Calculated properties

Formula	Case	Theory	Remark	Quadrupole coupling C_Q of ¹⁷O [MHz]
InGaZnO4 in the amorphous phase	O atom (bonded to 1 In, 2 Ga and 1 Zn; 2.98 Å from the defect) at an O vacancy holding one H (charge -1; as H on metal; the missing O was bonded to 2 Ga and 1 Zn; nearest metals Ga at 1.6 Å, Zn at 1.6 Å, Ga at 1.9 Å, Zn at 3.6 Å and Ga at 3.8 Å)	LAK on r²SCAN geometries	such values missed their lab check; a learned potential made the glass; metals trap two of the electrons, and in HSE06 such forms are almost never as stable as charge +1; includes a lasting rearrangement of the glass	3.39